Compound	Space group	Case	Method	D(E) averaged from about 0.4 eV below to about 0.4 eV above EF [states/eV per atom]
TiMoSe3Te	P3m1	neutral Te-on-Ti antisite, 24-atom cell	HSE06+D3(BJ)	0.147